Q: What does r2SCAN+rVV10 give for C13H17Cl2NO in P21?
A: The energy above hull is 164 meV/atom, the cohesive energy is 4.61 eV/atom and the density is 1.43 g/cm³.

Q: What does DFT-r2SCAN give for FePd₆Cu₂ in C2/m?
A: The magnetisation is 0.46 T and the spin polarisation at Fermi level is -42 %.

Task: estimate the DFT-r2SCAN result for Pd2AuF8 in C2/m.
Answer: energy of formation -1.26 eV per atom

Task: estimate the r2SCAN shifted to the HSE06 gap result for La4Cu2ZnMoO12 in C2/m.
Answer: refractive index at long wavelengths 1.98, electronic permittivity 3.93, refractive index at 589 nm 2.03, birefringence at long wavelengths 0.053, birefringence at 589 nm 0.073 and Abbe number 24